[SevenNet-0 (machine-learned potential)] MgLuPdAg [F-43m]: incompressibility = 76 GPa
[PET-OMat-S (machine-learned potential)] W2Mo2Ir3Pt [Cmm2]: incompressibility = 301 GPa
[PBEsol] Zr5Zn [P-62m]: incompressibility = 97 GPa
[PBEsol] Ga3InNAs3 [Amm2]: incompressibility = 70 GPa